Calculations on V2BaSi4O12 [C2/m, no. 12] with r2SCAN+U yield a shear modulus of 51 GPa and a Young's modulus of elasticity of 132 GPa.

Calculations on the (100) surface of SrTi3O7 [P21/m] with r2SCAN meta-GGA yield a surface energy of 0.92 J/m².

With r2SCAN meta-GGA, we obtain for InZnCu5Ti3 [R3m, no. 160] a B0 of 138 GPa.

Calculations on Zn2Ni4CoSi8 [I4/m, no. 87] with r2SCAN meta-GGA yield a magnetic moment per atom of 0.00 μB/atom.

With HSE06 hybrid DFT, we obtain for ZnNaP [P4/nmm, no. 129] a valence-band DOS effective mass md* from HSE06 of 1.37 m_e, a density of states effective mass for electrons mde with the HSE06 hybrid functional of 0.47 m_e, a Nv*K* for holes (HSE06) of 4.9, a mh* in the lightest direction (HSE06) of 0.34 m_e, a largest eigenvalue of the HSE06 hole effective mass tensor of 2.58 m_e and a smallest HSE06 direct gap between the top two valence bands near the band edge of 0.03 eV.

Calculations on Ni5Te4 [Pmm2, no. 25] with r2SCAN, from the Fermi surface yield a mean intraband plasma frequency of 2.95 eV.

Calculations on NdCa4O5 [C2/m, no. 12] with r2SCAN meta-GGA yield a smallest principal plasma frequency ħω_p of 1.86 eV, an ωp,mid/ωp,max (principal values) of 0.54, a solar absorptance αs (flat surface) of 62 %, a visible light transmittance of a film 10 nm thick of 89 %, a −Re(ε)/Im(ε) at a wavelength of 633 nm of 0.00 and a spectral reflectance at 633 nm of 38 %.

Calculations on the (101) surface plane of Cs2Te2S [Pnma, no. 62] with r2SCAN meta-GGA yield a surface energy of 0.15 J/m².

Calculations on the (112) surface plane of Be2CaGe2 [P4/nmm, no. 129] with r2SCAN meta-GGA yield a surface energy of 0.88 J/m².

With a thermal average over PBEsol's bands (fitted to HSE06's, with spin-orbit coupling), we obtain for AlIn7P8 [F-43m, no. 216] a valence-band conductivity effective mass based on HSE06 bands of 0.631 m_e.

Calculations on CsRb5BaSi8O20 [Pm] with r2SCAN meta-GGA yield a ΔHf of -2.79 eV/atom.

Calculations on SnZrSi2Se6 [P312, no. 149] with r2SCAN+rVV10, without spin-orbit coupling, over all directions yield a conduction-band effective mass of 2.48 m_e.